the (100) orthorhombic SnSiO4 surface (Pmn21, No. 31) (7.4 Å slab) was studied in LDA, where its ionization potential (IP) equals 6.73 eV.